{"compound": "PdPt2Co", "space_group": "P4/mmm", "method": "TASK", "density of states within about 0.2 eV of the Fermi level [states/eV per atom]": 0.782, "mean Fermi velocity [10⁵ m/s]": 4.893, "spin polarisation near the Fermi level [%]": -56.51, "largest spin moment on one atom [μB]": 2.302}